First-principles data

trigonal SnSi5C6 (space group #156), P_Si (site 5 of 5), substituted fraction x = 1/15 by PBEsol (remark: doubtful) → net spin magnetisation per cell 0.246 μB, max. atomic spin moment m_s 0.012 μB
tetragonal ordered Hf0.5Zr0.5O2 (space group #115), neutral v_Zr, supercell size: 24 atoms by r2SCAN → net spin magnetisation per cell 4 μB, max. atomic spin moment m_s 0.645 μB
wurtzite SiC, Al_Si, 25% Al-doped, under -0.5% (0001) epitaxial strain by PBE (remark: doubtful) → net spin magnetisation per cell 0.101 μB, max. atomic spin moment m_s 0.047 μB
tetragonal Zr3N4 (space group #141), neutral v_Zr (4-fold site), supercell size: 28 atoms by PBEsol (remark: doubtful: the moment doesn't fit the electron count, so bands are partly filled on this k-mesh) → net spin magnetisation per cell 2.862 μB, max. atomic spin moment m_s 0.490 μB
rutile-type ZrO2, F_O, 25% F-doped, under +1% (001) epitaxial strain by r2SCAN → net spin magnetisation per cell 0.959 μB, max. atomic spin moment m_s 0.449 μB
tetragonal BaO2 (space group #139), Na_Ba, substituted fraction x = 1/8 by r2SCAN+D3(BJ) → net spin magnetisation per cell 1 μB, max. atomic spin moment m_s 0.087 μB
chalcopyrite ZnSnP2 (space group I-42d), Bi substituting for Sn, 1 in 8 by PBE (remark: doubtful) → net spin magnetisation per cell 0.103 μB, max. atomic spin moment m_s 0.017 μB
FeCl3, Hf_Fe in a sheet, substituted fraction x = 1/8 by LAK (remark: doubtful: the moment doesn't fit the electron count, so bands are partly filled on this k-mesh) → net spin magnetisation per cell 4.918 μB, max. atomic spin moment m_s 4.034 μB
hexagonal ordered W0.75Mo0.25Se2 (space group #187), neutral v_W (site 2 of 2), supercell size: 36 atoms by PBE+D3(BJ) (remark: doubtful) → net spin magnetisation per cell 0.442 μB, max. atomic spin moment m_s 0.039 μB
monoclinic ordered Hf0.5Ti0.5S2 (space group #7), P_S (site 4 of 4), substituted fraction x = 1/16 by r2SCAN → net spin magnetisation per cell 1 μB, max. atomic spin moment m_s 0.258 μB
thortveitite-type Mg2P2O7, Ge_P, 25% Ge-doped by PBEsol → net spin magnetisation per cell 1 μB, max. atomic spin moment m_s 0.178 μB
trigonal GeSi5 (space group #164), Al_Ge, substituted fraction x = 1/8 by BLYP (remark: doubtful) → net spin magnetisation per cell 0.333 μB, max. atomic spin moment m_s 0.022 μB